h-BN, complex formed by a substitutional Si impurity at the B site and a substitutional Si impurity at the B site, at the measured lattice, charge 0, atom: Si with 4 N at 1.64 to 1.95 Å, part of the defect | DFT-r2SCAN | ground-state Bader charge of Si 3.05 e
β-Si3N4 (space group P6_3/m), Ir interstitial, charge -3, atom: Si with 4 N at 1.80 to 1.83 Å and 1 Ir at 2.33 Å, 2.3 Å from the defect | DFT-r2SCAN | ground-state Bader charge of Si 2.93 e | Si Bader charge variation ΔQ with respect to the perfect lattice -0.15 e
clean (0001) surface of hexagonal La2O3, Si atom (bonded to 2 C and 2 N, and to O of the surface) of intact adsorbed SiMe2(NMe2)2, adsorption density 0.83 nm⁻² | r2SCAN on r2SCAN+rVV10 geometries | Bader charge on Si in the ground state 2.94 e
4H-SiC slab with a bare (11-20) face, surface Si atom (bonded to 3 C, and to S of the adsorbate; 0.1 Å below the adsorbate-free surface's top heavy atom) beside intact adsorbed EtSH, adsorption density 0.93 nm⁻² | r2SCAN on r2SCAN+rVV10 geometries (remark: at best metastable, as a reacted form is lower) | Bader charge on Si in the ground state 2.70 e | q_Bader(Si) with the core hole (hole charge included) 1.77 e
hydroxylated monoclinic ZrO2(-111), with 4.5 bridging OH per nm², Si atom (bonded to H and 3 N) of intact adsorbed SiH(NMe2)3, coverage 0.75 per nm² | r2SCAN on r2SCAN+rVV10 geometries (remark: a bond of the surface opens) | Bader charge on Si in the ground state 2.95 e | q_Bader(Si) with the core hole (hole charge included) 2.65 e | Bader electrons gained by the adsorbate upon core-hole creation (overestimates the charge transfer) 0.14
clean TiN(100) slab, Si atom (in C4H12NSi; bonded to 2 H and N, and to N of the surface) of the adsorbed product of the step SiH2(NHtBu)2 → SiH2(NHtBu)* + NHtBu*, adsorption density 0.86 nm⁻² | r2SCAN on r2SCAN+rVV10 geometries (remark: the program warned about the relaxation's electronic state; the product may have lower forms) | Bader charge on Si in the ground state 2.81 e
SiO2(101) (α-cristobalite, single SiOH: 4.9 nm⁻²), Si atom (in H2IO3Si; bonded to H, O and I, and to O of the surface) of the adsorbed product of the step O-SiH2I* + O3 → O-SiHI(OOOH)* (earlier: SiH2I2 binds at O-H and loses I as HI), adsorption density 0.61 nm⁻² | r2SCAN on r2SCAN+rVV10 geometries (remark: the product may have lower forms) | Bader charge on Si in the ground state 2.83 e | q_Bader(Si) with the core hole (hole charge included) 2.24 e | Bader electrons gained by the adsorbate upon core-hole creation (overestimates the charge transfer) 0.22
bare Cu(100), Si atom (bonded to N and 3 C) of intact adsorbed SiMe3(NMe2), coverage 0.99 per nm² | r2SCAN on r2SCAN+rVV10 geometries (remark: the hole is probably overscreened in this small cell) | q_Bader(Si) with the core hole (hole charge included) 2.07 e | Bader electrons gained by the adsorbate upon core-hole creation (overestimates the charge transfer) 0.35
dimerized Si(100) (2×1) with a monolayer of H, one on each dimer atom, surface Si atom (bonded to 3 Si, and to Cu of the adsorbate; 0.1 Å below the adsorbate-free surface's top heavy atom) beside the adsorbed product of the step Si-H* + Cu(hfac)2 → Si-Cu(hfac)* + Hhfac, adsorption density 0.85 nm⁻² | r2SCAN on r2SCAN+rVV10 geometries (remark: the product may have lower forms) | Bader charge on Si in the ground state 0.01 e | q_Bader(Si) with the core hole (hole charge included) -1.07 e | ground-state local spin moment of Si 0.19 Bohr magnetons | spin moment on the silicon atom in the core-hole final state 0.14 Bohr magnetons
NbAl3 (space group I4/mmm), Si migration by the vacancy mechanism, on Al's site, paired with a vacancy of Al | DFT-r2SCAN | Bader charge on Si at the saddle point -1.37 e | magnetic moment of Si at the transition state 0 Bohr magnetons | defect relaxation volume in the saddle-point configuration -4.6 Å³ | d_min(Si-Al) at the TS 2.68 Å | d_min(Si-Nb) at the TS 2.79 Å
m-HfO2(010) between two Mo(110) contacts (5.6 extra O/nm²), added Si atom (bonded to 8 Mo at 2.47 to 3.05 Å; 0.4 Å into the electrode from the electrode's outer plane) at Si on Mo's site (0.4 Å into the electrode from the electrode's outer plane) in a stack | DFT-r2SCAN (remark: one small model of the interface; includes a wider rearrangement of the stack) | Bader charge on Si in the ground state -0.44 e
bare monoclinic HfO2(-111), Si atom (bonded to H and 3 C) of intact adsorbed SiHMe3, coverage 0.76 per nm² | r2SCAN on r2SCAN+rVV10 geometries | Bader charge on Si in the ground state 2.75 e | q_Bader(Si) with the core hole (hole charge included) 1.77 e | Bader electrons gained by the adsorbate upon core-hole creation (overestimates the charge transfer) 0.14
zinc blende GaP (space group F-43m), complex formed by a substitutional Si impurity at the Ga site and a substitutional Si impurity at the Ga site, charge 0, atom: Si with 4 P at 2.27 to 2.56 Å and 1 Si at 2.54 Å, part of the defect | DFT-r2SCAN | ground-state Bader charge of Si 1.65 e
cubic InP (space group F-43m), complex formed by a missing In atom and a substitutional Si impurity at the In site, charge -2, atom: Si with 4 P at 2.23 to 2.31 Å, part of the defect | DFT-r2SCAN | ground-state Bader charge of Si 1.82 e
hydroxylated anatase TiO2(001), with 4.7 terminal OH per nm², Si atom (bonded to N and 3 C) of intact adsorbed trimethyl(pyrrolidino)silane, coverage 0.78 per nm² | r2SCAN on r2SCAN+rVV10 geometries (remark: the real surface's full reconstruction is left out; at best metastable, as a reacted form is lower) | Bader charge on Si in the ground state 2.84 e | q_Bader(Si) with the core hole (hole charge included) 2.07 e | Bader electrons gained by the adsorbate upon core-hole creation (overestimates the charge transfer) 0.12